First-principles data

PBEsol gives the (010) surface of Lu2Si2O7 (P21/c) (5.3 Å film) an ionization potential of 6.47 eV.
HSE06 gives the (0001) hexagonal YH3O3 surface (film 8.7 angstroms in thickness) an ionization potential of 6.44 eV.
r2SCAN predicts that the (110) MgCdSSe surface (P4/mmm) (film 13.6 angstroms in thickness) has an ionization potential of 5.06 eV.
HISS+SOC predicts that a freestanding sheet of In2Ga2Se3Te (remark: doubtful) has an ionization potential of 6.55 eV.
r2SCAN predicts that the (110) MnGa2O4 surface (C2/m) (film 8.6 angstroms in thickness) (remark: not the ground state) has an ionization potential of 4.47 eV.
optB88-vdW predicts that a sheet of Hf2Pt2S3Se5 (Cm) (2 layers) (remark: doubtful) has an ionization potential of 5.53 eV.
PBEsol+D3 gives the (100) surface of Cs4Cl3Br (I4/mmm) (3.5 Å film) an ionization potential of 5.28 eV.
HSEsol predicts that the (010) surface of CdGePAs (Cc) (16.5 Å film) has an ionization potential of 5.55 eV.
HSE06 predicts that the (100) Cd6SSe4Te surface (C2) (film 6.5 angstroms in thickness) has an ionization potential of 6.09 eV.
r2SCAN gives the (11-20) Th2N2S surface (P-3m1) (film 8.0 angstroms in thickness) an ionization potential of 3.84 eV.
LDA gives a neutral S vacancy in a sheet of HfSn2S2Se4 (27-atom cell) (remark: doubtful) an ionization potential of 6.01 eV.
r2SCAN+D3(BJ) predicts that the (110) surface of Sr2Ta2O7 (C2/m) (11.2 Å film) has an ionization potential of 6.27 eV.
optB88-vdW gives the (11-20) InAl3As2Sb2 surface (P3m1) (film 4.2 angstroms in thickness) an ionization potential of 5.58 eV.
r2SCAN predicts that the (100) surface of BeCdSn2As4 (I-4) (11.6 Å film) has an ionization potential of 4.91 eV.
HSE06 gives the (100) YSc2N3 surface (Pmmn) (film 4.9 angstroms in thickness) an ionization potential of 2.92 eV.
LDA gives the (11-20) surface of SrBeAsH (P3m1) (4.0 Å film) an ionization potential of 4.35 eV.